First-principles data

Formula	Space group	Functional	Width of the hyperbolic frequency range [eV]	Average interband ε₂ between 800 and 2500 nm
La₃Ir₃Si₇	Amm2	DFT-r2SCAN	0.00	36